Calculated properties

Task: estimate the r²SCAN+rVV10 result for a Pca2_1 Hf<sub>0.5</sub>Zr<sub>0.5</sub>O<sub>2</sub> (101) slab in vacuum (8 cation layers) (c-axis polarization, alternating hafnium and zirconium planes, uncovered surfaces) (remark: not checked against measurements; includes the effect of the field from its faces' net charge).
Answer: excess stress per surface in the direction of the 5.04 Å cell edge (positive values tensile) -3.37 N/m, excess stress per surface transverse to the 5.04 Å cell edge (positive values tensile) 1.66 N/m and abs. excess shear stress (per face, along the 5.04 Å cell axis) 0.22 N/m

Q: What does r²SCAN+rVV10 give for a free-standing (112) slab of tetragonal (P42/nmc) HfO<sub>2</sub> with 7 cation layers (indexed with a = 3.6 Å, b = 3.6 Å, c = 5.2 Å, no adsorbates) (remark: not checked against measurements; the film left that phase as it relaxed, and what it became depends on the search)?
A: The excess stress per surface in the direction of the 5.04 Å cell edge (positive values tensile) is -3.58 N/m, the excess stress per surface transverse to the 5.04 Å cell edge (positive values tensile) is 2.91 N/m and the abs. excess shear stress (per face, along the 5.04 Å cell axis) is 0.04 N/m.